Computed values

1. Pb4CdS3Se2 [I4mm, No. 107]: vdW-DF3-opt1 volume 26.0 Å³/atom
2. TiRu4Al3 [I4/mmm, No. 139]: HSEsol density of states within about 0.2 eV of the Fermi level 0.564 states/eV per atom, shear modulus (Hill average) 123.8 GPa, Young's modulus (Hill average) 317.2 GPa, elastic constant C11 422.8 GPa, elastic constant C12 146.0 GPa, elastic constant C13 151.8 GPa